Q: What does PBEsol give for Sn₂GeSiO₈ (I4̄, #82)?
A: The bulk modulus is 199 GPa.